First-principles data

[r²SCAN] cubic Fe₃Ga intermetallic (Pm3̄n, #223): computed band gap = 0.00 eV
[r2SCAN+rVV10] orthorhombic bismuth platinum oxide Bi₂PtO₅ (Immm, #71), spin polarisation off: computed band gap = 0.00 eV
[DD-RSH-CAM] monoclinic AlPO₄ (P2₁, #4): computed band gap = 11.10 eV [expt.: AlPO4 (phase not stated): optical gap 8.1 eV]
[r2SCAN+rVV10] monoclinic ruthenium tantalum oxide RuTa₂O₇ (Cm, #8): computed band gap = 0.00 eV
[r²SCAN] hexagonal titanium tantalum manganese germanide TiTaMn₂Ge₂ (P6̄2m, #189): computed band gap = 0.00 eV
[HSE06 with spin-orbit coupling] Pb2PoS (R-3m): computed band gap = 0.00 eV
[r2SCANh] tetragonal Zn₄SbSe₂Br (I4̄2m, #121): computed band gap = 1.84 eV
[r2SCAN+rVV10] HfO(C2O4) (Pnma): computed band gap = 3.67 eV
[r²SCAN] BeWN2 (P63mc): computed band gap = 1.36 eV
[r2SCAN+rVV10] CaAuBi (F-43m): computed band gap = 0.00 eV
[G0W0 with spin-orbit coupling] SbC2N2F5 (Cmcm): computed band gap = 9.55 eV
[HSE] trigonal calcium cadmium bromide CaCd₂Br₆ (P3̄1m, #162): computed band gap = 4.03 eV
[HSE] CoCuGa2 (Fm-3m): computed band gap = 0.00 eV
[r²SCAN] rhombohedral manganese iron silicide Mn₃FeSi₄ (R3, #146): computed band gap = 0.00 eV
[HSE] triclinic copper nickel oxide Cu₃NiO₅ (P1̄, #2): computed band gap = 1.03 eV
[r²SCAN] monoclinic Sr₄Sb₂O₉ (P2₁/c, #14): computed band gap = 2.19 eV